Calculated properties

Crystal, Space group, Functional, Calculated band gap [eV]
tetragonal Pb2TiO4, "I4/mmm, no. 139", WC, 1.4